With r²SCAN ΔSCF on r²SCAN+rVV10 geometries, we obtain for a C atom (in C5HF6O2; bonded to H and 2 C) of reacted hexafluoroacetylacetone (enol) (split into C5HF6O2 (on Hf) and H (on O)) on aminated monoclinic HfO2(001) with 3.8 × 10¹⁴ cm⁻² bridging NH2 and 3.8 × 10¹⁴ cm⁻² bridging OH (coverage 0.95 per nm²) (remark: its lab check passed, but had no case like this; the surface is metastable, as it has a lower form; other products may be lower) a BE(C 1s) relative to E_vac of the surface prior to adsorption (single-line experimental calibration) of 289.25 eV.